DFT results

Calculations on the (310) surface of Hf3NbN4 in Pm-3m with r²SCAN yield a surface energy of 2.02 J/m2.
Calculations on LiCr(TeO3)2(10-11) surface in P3, #143 with r²SCAN+U (remark: may be polar) yield a surface energy of 0.81 J/m2.
With r²SCAN+U, we obtain for Mn4B6O13(211) surface in I-43m, #217 a surface energy of 1.19 J/m2.
With r²SCAN+rVV10, we obtain for Cs3LiMgSe2I2(105) surface in I-4m2, #119 a surface energy of 0.36 J/m2.